DFT results

| Compound | Space group | Case | Method | Remark | Result |
|---|---|---|---|---|---|
| bare WC(0001), ending in W | - | ordered monolayer of the carboxylic acid C7H6O2 (R-COOH → RCOO* + ½ H2, R = phenyl), 3.42 molecules per nm², 1 per cell | rev-vdW-DF2 | this kind of calculation missed its lab check; such changes were mostly too negative | change in work function on coating -1.65 eV |
| OH-terminated m-HfO2(-111) (terminal OH: 2.3 nm⁻², bridging OH: 2.3 nm⁻²) | - | C atom (bonded to 3 H and N; one of 6 alike) of intact adsorbed Al(NMe2)3, 0.76 nm⁻² coverage | HSE06 ΔSCF on r2SCAN+rVV10 geometries | its lab check passed, but had no case like this | core-level C 1s binding energy (from the vacuum level of the adsorbate-free surface, calibrated to one measured line) 289.74 eV |
| germanium (Ge) | - | As-vacancy complex (As_Ge–V_Ge), total spin moment of 1 μB in the 0 charge state and 0 μB in the -1 charge state | DD-r2SCAN | the spin is unsure; depends on the cell's size; such barriers missed their lab check, and real ones can be far lower | Marcus capture barrier (electron capture at charge 0) 0.78 eV; Marcus capture barrier (hole capture at charge -1) 0.03 eV |
| solid Ga(C13H25N2)(Me)2 (C13H25N2 has SMILES CC(=CC(C)=NC(C)(C)C)[N-]C(C)(C)C) | - | molecular crystal, space group Fdd2, 2 formula units per primitive cell, hypothetical packing copied from the Al analogue | PBE0-D4//rev-vdW-DF2 | the same calculation in rev-vdW-DF2 missed its lab check on differences between like compounds | static sublimation energy (no vibrations) 98.4 kJ/mol; sublimation enthalpy at 298 K (estimated as the static energy minus 2RT) 93.5 kJ/mol; D4 dispersion part of the static sublimation energy 109.8 kJ/mol |
| In2O3 (amorphous) | - | O atom (of a hydroxyl; neighbours In at 2.15 Å (which has 5 O), In at 2.17 Å (5 O); H at 0.974 Å; 0.97 Å from the defect) at interstitial H (charge -1; as a hydroxyl; nearest metals In at 2.6 Å, In at 2.7 Å, In at 2.9 Å, In at 3.2 Å and In at 3.2 Å) | r2SCAN | not checked against measurements; a learned potential made the glass; metals trap two of the electrons, and in HSE06 such forms are almost never as stable as charge +1; includes a lasting rearrangement of the glass; without the cell's charged background, about 0.2 eV higher per unit of positive charge; with the core hole its sign may differ | initial-state O 1s binding-energy shift (relative to its element's mean in the defect-free film) 0.38 eV; initial-state O 1s binding-energy shift (relative to the same atom without the defect) 0.01 eV |
| biaxially strained (−3.0%) clean Si(001)-(2×1) | - | neutral S atom on Si's site, 2.22 nm² supercell | r2SCAN+rVV10 | this method missed its lab check; its electronic state is in doubt; may include the trapping of the dopant's carrier | segregation energy from the ninth atomic layer to the third atomic layer (under a dimer row) (negative if favourable) -1.34 eV; segregation energy from the ninth atomic layer to the sixth atomic layer (negative if favourable) -0.12 eV |
| hydroxyl-covered wurtzite-type ZnO(0001) bearing 5.6 bridge-bonded OH groups per square nanometer | - | C atom (bonded to 3 F and C; one of 2 alike) of intact adsorbed hexafluoroacetylacetone (enol), 0.92 nm⁻² coverage | r2SCAN ΔSCF on r2SCAN+rVV10 geometries | not checked against measurements; the slab has an unscreened polarization field; a bond of the surface opens | core-level C 1s binding-energy shift (relative to C bonded to 3 F and C in gaseous Hhfac, a mean over 2 such atoms) -3.76 eV; initial-state part of the C 1s shift (relative to C bonded to 3 F and C in gaseous Hhfac, a mean over 2 such atoms) -2.54 eV; final-state (screening) part of the C 1s shift (relative to C bonded to 3 F and C in gaseous Hhfac, a mean over 2 such atoms) -1.22 eV |
| Ga on Al's site near the interface of Al2O3 on GaN(0001) | - | 4.9 Å into the amorphous Al2O3 from interface 2, the N face, (000-1), of GaN against Al2O3, at a site bonded to 5 O | r2SCAN | one site in one model; includes a wider rearrangement of the stack; not converged with the cell's size; the same calculation in HSE06 missed its lab check | effective correlation energy U (charge -1) -1.75 eV |
| alpha-Al2O3 | R-3c | Si on Al's site next to Si on Al's site, charge +1, spin 1/2, about C1 symmetry, nucleus: O with 1 Si at 1.70 Å and 2 Al at 1.85 to 1.96 Å, 2.45 Å from the atom with the most spin | HSE06 | this charge is never the stable one | isotropic ¹⁷O hyperfine coupling a -112 MHz; axial ¹⁷O hyperfine coupling b (A∥ = a + 2b) -9.92 MHz; net spin on the atom (in its Voronoi cell) 0.085 electrons; net s spin on the atom (in its PAW sphere) 0.012 electrons; net p spin on the atom (in its PAW sphere) 0.044 electrons |
| β-Si3N4(10-10) (4.5 NH2/nm², 4.5 NH/nm²) | - | C atom (bonded to 3 H and Ga; C-Ga 2.00 Å; one of 2 alike) of intact adsorbed GaMe3, 0.76 nm⁻² coverage | r2SCAN+rVV10 | - | shortest bond length C-H 1.09 Å; longest bond length C-H 1.10 Å; height above the adsorbate-free surface's top heavy atom 1.0 Å |
| titanium disilicide (TiSi2) | #63 | vacancy-mediated Si self-diffusion, self-diffusion, a shortest and b longest axis (a < c < b), element-rich conditions fixed by the pure elements or spontaneous vacancies, secondary phases disregarded | PBEsol on r2SCAN geometries | the same calculation in r2SCAN missed its lab check; diffusion in real samples may be far faster | activation energy of diffusion with equilibrium vacancies (Ti-rich) 0.85 eV; activation energy of diffusion with equilibrium vacancies (Si-rich) 1.85 eV |
| a-In–Ga–Zn–O with cation ratio In:Ga:Zn = 2:1:3 | - | Zn atom (bonded to 5 O at 1.93 to 2.23 Å), non-defective cell, melt-quench realization 5 | r2SCAN | such values missed their lab check; a learned potential made the glass | quadrupole coupling C_Q of ⁶⁷Zn -25.4 MHz; field-gradient asymmetry η 0.22 |